Simulation summary

We ran HSE06 on rhombohedral Al$_{2}$Ga$_{2}$Rh$_{3}$(0001) in #166 (thickness t = 20.2 Å) and found that its work function is 4.69 eV.
When triclinic Ni$_{4}$PtCo$_{5}$Fe$_{2}$ in #2 is calculated with EAM (force field), the incompressibility is 175 GPa.